DFT results

- GeSi3C4 (space group P3m1), +1.5% uniaxial strain along [0001]: PBEsol directionally averaged hole effective mass (harmonic mean) 0.567 m0, E_strain 3.657 meV per atom, tension-positive uniaxial stress 7.441 GPa
- ordered Al0.5In1.5O3 (space group R3, No. 146): RPBE directionally averaged hole effective mass (harmonic mean) 2.848 m0
- ZrAlYO5 (space group Amm2, No. 38), at a pressure of 6 GPa: WC directionally averaged hole effective mass (harmonic mean) 1.918 m0
- zinc blende gallium(III) phosphide: rSCAN directionally averaged hole effective mass (harmonic mean) 0.223 m0 [observed: hole mass 0.5 m_e (298 K)]
- scandium tantalate (space group P-4m2, No. 115): r2SCAN directionally averaged hole effective mass (harmonic mean) 1.287 m0
- LaSb5O12 (space group R-3m, No. 166), (0001) in-plane biaxial strain of +2.4%: r2SCAN (remark: doubtful) directionally averaged hole effective mass (harmonic mean) 1.701 m0
- ferroelectric LiNbO3 (space group R3c), +0.8% biaxial strain in the (10-10) plane: PBEsol directionally averaged hole effective mass (harmonic mean) 1.853 m0, E_strain 0.803 meV per atom, mean in-plane stress σ_∥ (positive = tensile) 1.912 GPa
- Ag3PS3 (space group R3c): PBE directionally averaged hole effective mass (harmonic mean) 0.670 m0
- Ti3Si5C8 (space group P-4, No. 81), using the Zr3Si5C8 cell parameters: r2SCAN (remark: doubtful) directionally averaged hole effective mass (harmonic mean) 2.100 m0
- ordered GeS0.5Te0.5 (space group Cm, No. 8), uniaxially strained by -1.2% along [100]: PBE (remark: doubtful) directionally averaged hole effective mass (harmonic mean) 0.207 m0
- ZnSnO2 (space group P4mm, No. 99): mBJ (remark: doubtful) directionally averaged hole effective mass (harmonic mean) 1.820 m0
- ZnSnPAs (space group I212121), -3% biaxial strain in the (001) plane, other dimensions held: PBE directionally averaged hole effective mass (harmonic mean) 0.078 m0, E_strain 20.25 meV per atom, mean in-plane stress σ_∥ (positive = tensile) -4.594 GPa
- ZrTiO4 (space group I-4m2): LDA directionally averaged hole effective mass (harmonic mean) 2.543 m0
- Pb2SeTe (space group R-3m): PBE (remark: doubtful) directionally averaged hole effective mass (harmonic mean) 0.132 m0
- Hf2Sr2O5Te (space group I422, No. 97): r2SCAN directionally averaged hole effective mass (harmonic mean) 0.384 m0
- AsGaY2N4 (space group Pm, No. 6): LDA (remark: doubtful) directionally averaged hole effective mass (harmonic mean) 0.930 m0
- HfSi3O8 (space group P3m1, No. 156): PBE directionally averaged hole effective mass (harmonic mean) 1.632 m0
- ordered Sn0.75Si0.25O2 (space group P2/m, No. 10): PBEsol directionally averaged hole effective mass (harmonic mean) 1.549 m0
- ordered In0.5Al0.5N (space group P3m1, No. 156), uniaxially strained by +1.5% along [1-100]: GLLB-SC directionally averaged hole effective mass (harmonic mean) 0.507 m0
- InAgI2, freestanding sheet: LDA (remark: doubtful) directionally averaged hole effective mass (harmonic mean) 0.511 m0
- ordered Mg0.625Cd0.375S (space group P-4, No. 81): GLLB-SC directionally averaged hole effective mass (harmonic mean) 0.693 m0
- Al4Ga2As3Sb3 (space group Cm, No. 8): mBJ (remark: doubtful) directionally averaged hole effective mass (harmonic mean) 0.238 m0
- ZrHfGeO6 (space group P3m1, No. 156): r2SCAN directionally averaged hole effective mass (harmonic mean) 1.038 m0
- PbGeSiN4 (space group Pm, No. 6): PBE (remark: doubtful) directionally averaged hole effective mass (harmonic mean) 1.385 m0